Calculated properties

HSE06 predicts that W3PN2 (space group R32) (remark: doubtful: it includes the strain energy of another functional's geometry) has a mixing energy relative to WN and WP in the P-6m2 structure of 279.6 meV atom⁻¹.